DFT results

Compound; Symmetry; System; Theory; Result
HfMnZn17; R3m; -; DFT-r2SCAN; "electrons per atom (filled shells, Hf 5d) 4.0; band centre from the Fermi level (filled shells, Hf 5d) -2.11 eV; electrons per atom (filled shells, Mn 3d) 5.6; band centre from the Fermi level (filled shells, Mn 3d) -3.60 eV; electrons per atom (filled shells, Zn 3d) 10; band centre from the Fermi level (filled shells, Zn 3d) -8.02 eV"
C2H4LiO5P; P21/c; -; r2SCAN+rVV10; "elastic constant (C44) 16.1 GPa; elastic constant (C55) 13.8 GPa; elastic constant (C66) 12.6 GPa; elastic constant (C15) 11.7 GPa; elastic constant (C25) 3.3 GPa; elastic constant (C35) 14.1 GPa"
Sc4Ir2CuZn; R-3m; 193Ir Mössbauer spectrum; DFT-r2SCAN; isomer shift against Ir metal (Ir) 2.07 mm/s
PdPt3Te8; C2/m; -; r2SCAN+rVV10; states at Fermi level with spin-orbit coupling 0.44 per eV per atom
Fe3NiAs8; P2/m; -; DFT-r2SCAN; "states at the Fermi level per eV per atom of its element (Fe 3d) 0.50; states at the Fermi level per eV per atom of its element (Ni 3d) 0.14; states at the Fermi level per eV per atom of its element (As 4s) 0.010; states at the Fermi level per eV per atom of its element (As 4p) 0.099"
Rb2Na5O2Cl3; I4/mmm; -; DFT-r2SCAN; "energy above hull 41 meV/atom; cohesive energy 3.10 eV/atom; density 2.65 g/cm³"
FeRhPt14; Amm2; -; DFT-r2SCAN; "resistivity times mean free path along worst axis 11.4 ×10⁻¹⁶ Ω m²; spin polarisation of current 6 %"
YbAg2Se2; P-3m1; -; DFT-r2SCAN; "field gradient Vzz (Ag) -0.75 ×10²¹ V/m²; field gradient's asymmetry (Ag) 0.00; field gradient Vzz (Se) 5.51 ×10²¹ V/m²; field gradient's asymmetry (Se) 0.00"
Ca2NiPdZn; Imm2; -; DFT-r2SCAN; formation energy -0.45 eV per atom
Rb2MgSe2; Ibam; -; r2SCAN+rVV10 shifted to the HSE06 gap; "refractive index at long wavelengths 1.93; electronic permittivity 3.72; refractive index at 589 nm 2.00; birefringence at long wavelengths 0.029; birefringence at 589 nm 0.035; Abbe number 17"
Ba2SmMoO6; P-1; -; r2SCAN+U; "mean Bader charge (Ba) 1.58 e; mean Bader charge (Sm) 2.15 e; mean Bader charge (Mo) 2.67 e; mean Bader charge (O) -1.33 e"
ZnAlSn; P4/nmm; -; DFT-r2SCAN; "permittivity at 633 nm (ε1) -48; permittivity at 633 nm (ε2) 32"
Cu2HfIn; P63/mmc; -; DFT-r2SCAN; "colour CIELAB (L*) 78; colour CIELAB (a*) -3; colour CIELAB (b*) 7; colour CIELAB (C*) 7"
Ba2CoF6; P-1; -; DFT-HSE06; calculated band gap 5.06 eV
LiSnAsF6; P3; -; DFT-HSE06; "calculated least direct gap 5.35 eV; calculated band gap with spin-orbit coupling 5.17 eV; calculated least direct gap with spin-orbit coupling 5.33 eV"
La2NbIr4Ge3; P-4m2; -; DFT-r2SCAN; resistivity times mean free path along worst axis 58.8 ×10⁻¹⁶ Ω m²
Co3PtSe8; C2/m; -; r2SCAN+rVV10; "electrons per atom (filled shells, Co 3d) 7.7; band centre from the Fermi level (filled shells, Co 3d) -1.59 eV; electrons per atom (filled shells, Pt 5d) 8.4; band centre from the Fermi level (filled shells, Pt 5d) -4.00 eV; electrons per atom (filled shells, Se 4p) 4.3; band centre from the Fermi level (filled shells, Se 4p) -3.41 eV"
MgNbAu2; P4/mmm; -; DFT-r2SCAN; "interband ε2 (0.5 eV) 36; interband ε2 (0.75 eV) 38; interband ε2 (1 eV) 26; interband ε2 (1.25 eV) 19; interband ε2 (1.5 eV) 16; interband ε2 (2 eV) 16"
Ca2Ir2Al; Immm; -; DFT-r2SCAN; "states at the Fermi level per eV per atom of its element (Ca 3d) 0.15; states at the Fermi level per eV per atom of its element (Ir 5d) 0.36; states at the Fermi level per eV per atom of its element (Al 3p) 0.24"
Sr2MgCu4Sn3; P-4m2; -; DFT-r2SCAN; formation energy -0.33 eV per atom
Rb2LaThS4; P2/m; -; r2SCAN+rVV10; "interband ε2 (3 eV) 0.47; interband ε2 (5 eV) 6.5"
Ga2Te2S; Cc; -; r2SCAN+rVV10; "elastic constant (C44) 16.9 GPa; elastic constant (C55) 15.1 GPa; elastic constant (C66) 22.5 GPa; elastic constant (C15) -3.2 GPa; elastic constant (C25) 0.9 GPa; elastic constant (C35) -5.4 GPa"
rutile-type TaO2; -; -; DFT-r2SCAN; "permittivity at 633 nm (ε1) -1.5; permittivity at 633 nm (ε2) 1.4"
Tb6Ni2Sn; Immm; -; DFT-r2SCAN; "elastic constant (C11) 90.7 GPa; elastic constant (C12) 36.5 GPa; elastic constant (C13) 49.2 GPa; elastic constant (C22) 86.3 GPa; elastic constant (C23) 44.5 GPa; elastic constant (C33) 91.8 GPa"